Computed values

Calculations on Li2Nb2Se3S (P3m1) with DFT (PBEsol) yield an elastic constant C13 of 38.35 GPa, an elastic constant C33 of 113.8 GPa, an elastic constant C44 of 47.42 GPa, a νH of 0.216, a polycrystalline longitudinal sound velocity of 5.081 km/s and a polycrystalline shear wave velocity of 3.058 km/s.
Calculations on LaPd2Ga (R-3m) with DFT (PBEsol) yield an elastic constant C13 of 68.42 GPa, an elastic constant C33 of 115.3 GPa, an elastic constant C44 of 24.91 GPa, a νH of 0.349, a polycrystalline longitudinal sound velocity of 3.960 km/s and a polycrystalline shear wave velocity of 1.905 km/s.
With DFT (PBEsol), we obtain for Rb2GeBr2I2 (I4/mmm) an elastic constant C13 of 5.97 GPa, an elastic constant C33 of 28.64 GPa, an elastic constant C44 of 2.73 GPa, a νH of 0.316, a polycrystalline longitudinal sound velocity of 2.507 km/s and a polycrystalline shear wave velocity of 1.302 km/s.
Calculations on NbCu₂ (I4/mmm, tetragonal) with DFT (PBEsol) yield an elastic constant C13 of 152.0 GPa, an elastic constant C33 of 218.1 GPa, an elastic constant C44 of 112.2 GPa, a νH of 0.349, a polycrystalline longitudinal sound velocity of 5.289 km/s and a polycrystalline shear wave velocity of 2.547 km/s.
With DFT (PBEsol), we obtain for TiMn2Ga5 (I4/mmm) an elastic constant C13 of 78.45 GPa, an elastic constant C33 of 219.0 GPa, an elastic constant C44 of 83.45 GPa, a maximum site-projected spin moment of 2.338 μ_B, a νH of 0.247 and a polycrystalline longitudinal sound velocity of 5.568 km/s.
Calculations on V₇Fe₆ (R-3m, rhombohedral) with DFT (PBEsol) yield an elastic constant C13 of 160.6 GPa, an elastic constant C33 of 316.0 GPa, an elastic constant C44 of 78.66 GPa, a maximum site-projected spin moment of 0.906 μ_B, a νH of 0.314 and a polycrystalline longitudinal sound velocity of 6.940 km/s.
With DFT (PBEsol), we obtain for Sr₃Fe₂SnO₉ (P-3m1, trigonal) an elastic constant C13 of 69.19 GPa, an elastic constant C33 of 248.3 GPa, an elastic constant C44 of 82.99 GPa, a maximum site-projected spin moment of 2.883 μ_B, a νH of 0.231 and a polycrystalline longitudinal sound velocity of 6.352 km/s.
With rVV10, we obtain for HfSn4S2Se8 (P3m1) an elastic constant C13 of 17.20 GPa, an elastic constant C33 of 34.64 GPa, an elastic constant C44 of 9.24 GPa and a νH of 0.274.
With DFT (PBEsol), we obtain for AlSnS₂ (R-3m, rhombohedral) an elastic constant C13 of 19.46 GPa, an elastic constant C33 of 227.6 GPa, an elastic constant C44 of 8.64 GPa and a νH of 0.329.
With DFT (PBEsol), we obtain for Fe₄Co₅ (I4/mmm, tetragonal) an elastic constant C13 of 181.1 GPa, an elastic constant C33 of 303.9 GPa, an elastic constant C44 of 148.7 GPa, a maximum site-projected spin moment of 2.644 μ_B, a νH of 0.298 and a polycrystalline longitudinal sound velocity of 6.405 km/s.
Calculations on Fe₄CoNi₁₅ (P4/mmm, tetragonal) with DFT (PBEsol) yield an elastic constant C13 of 178.3 GPa, an elastic constant C33 of 311.6 GPa, an elastic constant C44 of 146.0 GPa, a maximum site-projected spin moment of 2.878 μ_B and a νH of 0.292.
With DFT (PBEsol), we obtain for Mo₃MnGa₂C₂ (P3m1, trigonal) an elastic constant C13 of 164.5 GPa, an elastic constant C33 of 323.9 GPa, an elastic constant C44 of 136.8 GPa, a maximum site-projected spin moment of 1.573 μ_B, a νH of 0.274 and a polycrystalline longitudinal sound velocity of 6.422 km/s.